First-principles data

| Formula | Space group | Case | Functional | Formation energy [eV/atom] |
|---|---|---|---|---|
| InScTe3 | R3m | - | r²SCAN | -0.94 |
| CoBaSiO4 | P63 | - | r2SCAN+U | -2.73 |
| Pt4Sc3Li | Im-3m | - | r2SCAN+rVV10 | -1.11 |
| NbZrC2 | R-3m | - | GGA-PBEsol | -0.80 |
| CuLaOSe | P4/nmm | - | r²SCAN | -2.22 |
| Ra2Pb(AsO4)2 | R-3m | - | r²SCAN | -2.10 |
| MnNdO4 | P21/c | - | r²SCAN | -2.59 |
| InCuCe | P-62m | - | r²SCAN | -0.40 |
| Sn16O31S | Fmm2 | - | r2SCANh | -1.77 |
| CoSbTe | P2/m | - | r2SCAN+rVV10 | -0.16 |
| Fe2LuSi2 | I4/mmm | - | r²SCAN | -0.56 |
| Al2Zn3Se6 | C2 | - | HSE | -0.93 |
| La2SnTe | I41/amd | - | r2SCAN+rVV10 | -1.44 |
| Ag2BaRbTe4 | Cmcm | NSP calculation | r²SCAN | -0.86 |
| NiScB3 | Cmcm | - | r²SCAN | -0.60 |
| TcV8 | R-3 | - | r²SCAN | -0.14 |
| Zr3GeN2 | P63/mmc | - | r²SCAN | -1.50 |
| Mg2Si5N8 | Cc | - | r²SCAN | -1.27 |
| TiGeSe | P4/nmm | - | r²SCAN | -0.86 |
| Fe15O16 | P1 | - | r2SCAN+U | -1.43 |
| ZnMg4S5 | I-4m2 | - | r²SCAN | -1.50 |
| Bi2La3Te | Immm | - | r2SCAN+rVV10 | -1.51 |
| LaGe2 | P6/mmm | NSP calculation | r²SCAN | -0.70 |
| SrRb2Br4 | Pbam | - | r²SCAN | -2.19 |